Mg2SbAs3 (space group Cmc21) by GW (G0W0 from PBEsol) -> theoretical E_gap 0.99 eV